DFT results

* clean Si(100)-p(2×2) buckled-dimer surface after addition of 1.7 HF per nm², recoil ejection of SiF from the surface, SiF with 3 Si-Si bonds to the surface given 8.453 eV of translational energy straight out along the normal, its Si starting 1.50 Å under the highest atom, single run in a 1.18 nm² cell at 0 K: r2SCAN molecular dynamics magnetic moment within the SiF's atomic spheres (at 8.8 fs) 0.00 μB, magnetic moment within the SiF's atomic spheres (at 19.3 fs) 0.00 μB, magnetic moment within the SiF's atomic spheres (at 31.3 fs) 0.04 μB, magnetic moment within the SiF's atomic spheres (at 44.8 fs) 0.02 μB, magnetic moment within the SiF's atomic spheres (at 61.3 fs) 0.00 μB, magnetic moment within the SiF's atomic spheres (at 79.3 fs) 0.00 μB